First-principles data

| Formula | System | Theory | Remark | Result |
|---|---|---|---|---|
| OH-terminated α-cristobalite SiO2(101) bearing 4.9 single Si–OH groups per square nanometer | surface O atom (bonded to Si, and to Si of the adsorbate; 0.3 Å below the adsorbate-free surface's top heavy atom) beside the adsorbed product of the step O-SiMe3* + H2O2 → O-SiMe2(OMe)* + H2O (earlier: SiMe3(NMe2) binds at O-H and loses NMe2 as HNMe2), adsorbate coverage of 0.61 per nm² | PBEsol ΔSCF on r2SCAN+rVV10 geometries | its lab check passed, but had no case like this; the product may have lower forms | O 1s binding energy (referenced to the vacuum level of the adsorbate-free surface, calibrated to one measured line) 537.66 eV; O 1s core-level shift with respect to the substrate line -0.29 eV |
| amorphous Al2O3 with a surface OH density of 7.2 nm⁻² | surface O atom (bonded to H and 2 Al, and to Hf of the adsorbate; donating an H bond to O; 1.3 Å below the adsorbate-free surface's top heavy atom) beside intact adsorbed HfI4, adsorbate coverage of 0.90 per nm² | PBEsol ΔSCF on r2SCAN+rVV10 geometries | its lab check passed, but had no case like this; one small patch, and a learned potential made the glass; the surface is metastable, as it has a lower form; a bond of the surface opens | O 1s binding energy (referenced to the vacuum level of the adsorbate-free surface, calibrated to one measured line) 537.14 eV; O 1s core-level shift with respect to the substrate line 1.10 eV |
| bare amorphous HfO2 | surface O atom (bonded to 3 Hf; 2.7 Å below the surface's top heavy atom; one of 11 alike) | HSE06 ΔSCF on r2SCAN+rVV10 geometries | its lab check passed, but had no case like this; one small patch, and a learned potential made the glass | O 1s ionization potential (IP, relative to vacuum, aligned to one experimental line) 535.62 eV; O 1s core-level shift with respect to the substrate line 0.00 eV |
| amorphous InGaZnO4 with a surface OH density of 6.9 nm⁻² | O atom (in C10H14InO4; bonded to C and In; accepting an H bond from O; one of 4 alike) of the adsorbed product of the step O-H* + In(acac)3 → O-In(acac)2* + Hacac, adsorbate coverage of 0.86 per nm² | HSE06 ΔSCF on r2SCAN+rVV10 geometries | its lab check passed, but had no case like this; one small patch, and a learned potential made the glass; the surface is metastable, as it has a lower form; the product may have lower forms | O 1s binding energy (referenced to the vacuum level of the adsorbate-free surface, calibrated to one measured line) 536.43 eV; O 1s core-level shift with respect to the substrate line 1.89 eV |